First-principles data

Formula	Symmetry	Method	Transverse wave speed c_T in a polycrystalline solid [km/s]	Debye temperature Θ_D from the average sound velocity [K]
Cd4S3O	P-43m	SevenNet-l3i5 (machine-learned potential)	1.735	203.4
Y2LuScO6	R3	GGA-PBE	3.413	474.7